Computed values

wurtzite-stannite Cu2CdSiSe4, +1% uniaxial strain along [010] by SevenNet-l3i5 (machine-learned potential) => lowest q = 0 optical phonon frequency ν_opt (minus sign if imaginary) 40.02 cm^-1